- Mo(110) (clean surface), inhibitor layer of butyl(dimethylamino)dimethylsilane (bound by SiMe2(nBu)(NMe2) → SiC8H20N* + ½ H2), 1.54 nm² cell: optB88-vdW//r2SCAN+rVV10 (remark: r2SCAN+rVV10 missed its lab check on layers' densities and losses; its electronic state is in doubt) reaction energy per newly adsorbed molecule as the surface density rises from 2 to 2.6 molecules/nm² -0.47 eV
- Ru(0001) (clean surface), inhibitor layer of 1,3-diisopropylimidazol-2-ylidene (bound by IiPr → C9H15N2* + ½ H2), 1.57 nm² cell: optB88-vdW//r2SCAN+rVV10 (remark: r2SCAN+rVV10 missed its lab check on layers' densities and losses; its electronic state is in doubt) reaction energy per newly adsorbed molecule as the surface density rises from 1.9 to 2.5 molecules/nm² 0.80 eV
- methylated a-SiO₂ (SiOCH model) with 2.8 Si-CH₃ and 1.4 OH per nm², inhibitor layer of acetylacetone (enol) (bound by Hacac + OH* → C5H7O2* + H2O), 1.45 nm² cell: HSE06-D3(BJ)//r2SCAN+rVV10 (remark: r2SCAN+rVV10 missed its lab check on layers' densities and losses; another form might fill its gaps; one patch of a glass that a learned potential made; the slab may have a lower form; this layer may not form) reaction energy per newly adsorbed molecule as the surface density rises from 0 to 0.7 molecules/nm² -0.03 eV, reaction energy per newly adsorbed molecule as the surface density rises from 0.7 to 1.4 molecules/nm² 1.25 eV
- bare W(110), ordered monolayer of the thiol C12H10S (R-SH → RS* + ½ H2, R = biphenyl-4-yl): rev-vdW-DF2 (remark: not checked against measurements; a small difference, which magnifies errors) ΔE per added molecule (3.54 → 4.04 molecules/nm², ΔE < 0 favorable) -2.3 eV, ΔE per added molecule (4.04 → 4.72 molecules/nm², ΔE < 0 favorable) -3.3 eV
- amorphous HfO2 with 6.7 OH per nm², inhibitor layer of diethyl sulfide (bound by Et2S → Et2S*), 1.19 nm² cell: optB88-vdW//r2SCAN+rVV10 (remark: r2SCAN+rVV10 missed its lab check on layers' densities and losses; one patch of a glass that a learned potential made; this layer may not form) reaction energy per newly adsorbed molecule as the surface density rises from 0 to 0.8 molecules/nm² -1.27 eV, reaction energy per newly adsorbed molecule as the surface density rises from 0.8 to 1.7 molecules/nm² -0.78 eV, reaction energy per newly adsorbed molecule as the surface density rises from 1.7 to 2.5 molecules/nm² -0.91 eV
- amorphous Al₂O₃ film surface with an areal OH density of 7.2/nm², inhibitor layer of trichloro(propyl)silane (bound by Si(nPr)Cl3 + H* → SiC3H7Cl2* + HCl), 1.11 nm² cell: optB88-vdW//r2SCAN+rVV10 (remark: r2SCAN+rVV10 missed its lab check on layers' densities and losses; one patch of a glass that a learned potential made; the slab has a lower form) reaction energy per newly adsorbed molecule as the surface density rises from 0 to 0.9 molecules/nm² -1.15 eV, reaction energy per newly adsorbed molecule as the surface density rises from 0.9 to 1.8 molecules/nm² -1.19 eV, reaction energy per newly adsorbed molecule as the surface density rises from 1.8 to 2.7 molecules/nm² -0.91 eV, reaction energy per newly adsorbed molecule as the surface density rises from 2.7 to 3.6 molecules/nm² -0.13 eV
- adsorbate-free Cu(111) surface, ordered monolayer of the amine C18H39N (R-NH2 → RNH2*, R = octadecyl): optB88-vdW on rev-vdW-DF2 geometries (remark: not checked against measurements; a small difference, which magnifies errors) ΔE per added molecule (3.64 → 4.55 molecules/nm², ΔE < 0 favorable) -2.5 eV, ΔE per added molecule (4.55 → 5.21 molecules/nm², ΔE < 0 favorable) -2.3 eV